Calculated properties

amorphous InGaZnO4, Zn atom (bonded to 4 O; 3.25 Å from the defect) at an O vacancy (charge +2; the missing O was bonded to 2 In, 1 Ga and 1 Zn; nearest metals Zn at 2.5 Å, In at 2.5 Å, Ga at 2.7 Å, In at 2.8 Å and Zn at 3.1 Å) by r²SCAN (remark: not checked against measurements; a learned potential made the glass; without the cell's charged background, about 0.2 eV higher per unit of positive charge; with the core hole its sign may differ) => initial-state Zn 1s binding-energy shift (relative to its element's mean in the defect-free film) -0.05 eV, initial-state Zn 1s binding-energy shift (relative to the same atom without the defect) 0.07 eV
amorphous In-Ga-Zn oxide (In:Ga:Zn = 2:1:3), Zn atom (bonded to 4 O; 3.63 Å from the defect) at an O vacancy (charge 0; the missing O was bonded to 2 In, 1 Ga and 1 Zn; nearest metals In at 1.9 Å, In at 2.2 Å, Ga at 2.4 Å, Zn at 3.0 Å and Zn at 3.4 Å) by r²SCAN (remark: not checked against measurements; a learned potential made the glass; includes a lasting rearrangement of the glass; with the core hole its sign may differ) => initial-state Zn 1s binding-energy shift (relative to its element's mean in the defect-free film) 0.10 eV, initial-state Zn 1s binding-energy shift (relative to the same atom without the defect) 0.06 eV
a-In–Ga–Zn–O with cation ratio In:Ga:Zn = 1:1:2, Zn atom (bonded to 4 O; 3.95 Å from the defect) at interstitial H (charge -1; as H on metal; nearest metals Ga at 1.6 Å, Zn at 2.1 Å, Zn at 3.0 Å, In at 3.2 Å and Zn at 3.3 Å) by r²SCAN (remark: not checked against measurements; a learned potential made the glass; usually not the lowest form at this charge; includes a lasting rearrangement of the glass; without the cell's charged background, about 0.2 eV higher per unit of positive charge; with the core hole its sign may differ) => initial-state Zn 1s binding-energy shift (relative to its element's mean in the defect-free film) 0.00 eV, initial-state Zn 1s binding-energy shift (relative to the same atom without the defect) 0.01 eV
a-In–Ga–Zn–O with cation ratio In:Ga:Zn = 1:3:6, Zn atom (bonded to 4 O; 3.43 Å from the defect) at an O vacancy holding one H (charge +1; as H on metal; the missing O was bonded to 1 Ga and 3 Zn; nearest metals Zn at 1.8 Å, Zn at 1.9 Å, Zn at 2.3 Å, Ga at 2.8 Å and Zn at 3.3 Å) by r²SCAN (remark: not checked against measurements; a learned potential made the glass; without the cell's charged background, about 0.2 eV higher per unit of positive charge; with the core hole its sign may differ) => initial-state Zn 1s binding-energy shift (relative to its element's mean in the defect-free film) 0.00 eV, initial-state Zn 1s binding-energy shift (relative to the same atom without the defect) 0.08 eV
amorphous In-Ga-Zn oxide (In:Ga:Zn = 1:4:1), Zn atom (bonded to 4 O; to 5 O without the defect; 3.74 Å from the defect) at an O vacancy holding one H (charge +1; as H on metal; the missing O was bonded to 3 Ga; nearest metals Ga at 1.8 Å, Ga at 2.3 Å, Ga at 2.8 Å, Ga at 3.0 Å and Ga at 3.1 Å) by r²SCAN (remark: not checked against measurements; a learned potential made the glass; without the cell's charged background, about 0.2 eV higher per unit of positive charge; with the core hole its sign may differ) => initial-state Zn 1s binding-energy shift (relative to its element's mean in the defect-free film) -0.39 eV, initial-state Zn 1s binding-energy shift (relative to the same atom without the defect) 0.00 eV
a-In–Ga–Zn–O with cation ratio In:Ga:Zn = 5:1:6, Zn atom (bonded to 5 O; 3.20 Å from the defect) at interstitial H (charge -1; as H on metal; nearest metals In at 1.8 Å, Zn at 2.2 Å, Zn at 2.5 Å, Zn at 3.2 Å and In at 3.3 Å) by r²SCAN (remark: not checked against measurements; a learned potential made the glass; usually not the lowest form at this charge; without the cell's charged background, about 0.2 eV higher per unit of positive charge; with the core hole its sign may differ) => initial-state Zn 1s binding-energy shift (relative to its element's mean in the defect-free film) -0.18 eV, initial-state Zn 1s binding-energy shift (relative to the same atom without the defect) -0.07 eV
In-Zn-O in the amorphous phase (In:Zn at. ratio 1:2), Zn atom (bonded to 3 O; 2.83 Å from the defect) at interstitial H (charge -1; as H on metal; nearest metals Zn at 1.6 Å, In at 1.9 Å, Zn at 2.7 Å, Zn at 2.8 Å and Zn at 2.8 Å) by r²SCAN (remark: not checked against measurements; a learned potential made the glass; the structure isn't a minimum in HSE06; usually not the lowest form at this charge; without the cell's charged background, about 0.2 eV higher per unit of positive charge; with the core hole its sign may differ) => initial-state Zn 1s binding-energy shift (relative to its element's mean in the defect-free film) 0.91 eV, initial-state Zn 1s binding-energy shift (relative to the same atom without the defect) 0.14 eV
amorphous In-Ga-Zn oxide (In:Ga:Zn = 2:1:1), Zn atom (bonded to 4 O; 3.41 Å from the defect) at an O vacancy holding two H (charge 0; as two H on metals; the missing O was bonded to 1 In, 1 Ga and 1 Zn; nearest metals Zn at 1.5 Å, Ga at 2.0 Å, In at 2.2 Å, Ga at 2.8 Å and Zn at 3.7 Å) by r²SCAN (remark: not checked against measurements; a learned potential made the glass; with the core hole its sign may differ) => initial-state Zn 1s binding-energy shift (relative to its element's mean in the defect-free film) 0.15 eV, initial-state Zn 1s binding-energy shift (relative to the same atom without the defect) 0.05 eV
a-In–Ga–Zn–O with cation ratio In:Ga:Zn = 4:2:3, Zn atom (bonded to 5 O; 3.22 Å from the defect) at interstitial H (charge -1; as H on metal; nearest metals In at 1.9 Å, In at 1.9 Å, Ga at 2.8 Å, Ga at 2.9 Å and In at 3.2 Å) by r²SCAN (remark: not checked against measurements; a learned potential made the glass; usually not the lowest form at this charge; without the cell's charged background, about 0.2 eV higher per unit of positive charge; with the core hole its sign may differ) => initial-state Zn 1s binding-energy shift (relative to its element's mean in the defect-free film) -0.90 eV, initial-state Zn 1s binding-energy shift (relative to the same atom without the defect) -0.04 eV
In-Zn-O in the amorphous phase (In:Zn at. ratio 1:5), Zn atom (bonded to 4 O; 3.19 Å from the defect) at an O vacancy (charge 0; the missing O was bonded to 4 Zn; nearest metals Zn at 1.5 Å, Zn at 1.8 Å, Zn at 2.0 Å, Zn at 2.4 Å and Zn at 3.2 Å) by r²SCAN (remark: not checked against measurements; a learned potential made the glass; with the core hole its sign may differ) => initial-state Zn 1s binding-energy shift (relative to its element's mean in the defect-free film) 0.03 eV, initial-state Zn 1s binding-energy shift (relative to the same atom without the defect) 0.07 eV
In-Zn-O in the amorphous phase (In:Zn at. ratio 1:1), Zn atom (neighbours O at 1.97, 1.99, 2.17 and 2.24 Å; H at 1.68 Å; nearest metal Zn at 2.83 Å; 1.68 Å from the defect) at interstitial H (charge -1; as H on metal; nearest metals Zn at 1.7 Å, In at 1.8 Å, Zn at 2.7 Å, Zn at 2.8 Å and Zn at 2.8 Å) by r²SCAN (remark: not checked against measurements; a learned potential made the glass; usually not the lowest form at this charge; without the cell's charged background, about 0.2 eV higher per unit of positive charge; with the core hole its sign may differ) => initial-state Zn 1s binding-energy shift (relative to its element's mean in the defect-free film) 0.44 eV, initial-state Zn 1s binding-energy shift (relative to the same atom without the defect) -0.41 eV
Ga-Zn-O in the amorphous phase (Ga:Zn at. ratio 1:1), Zn atom (neighbours O at 1.97, 2.00, 2.04, 2.11 and 2.24 Å; nearest metal Ga at 2.86 Å), melt-quench model no. 2, without defects by r²SCAN (remark: not checked against measurements; a learned potential made the glass) => initial-state Zn 1s binding-energy shift (relative to its element's mean in the defect-free film) -0.60 eV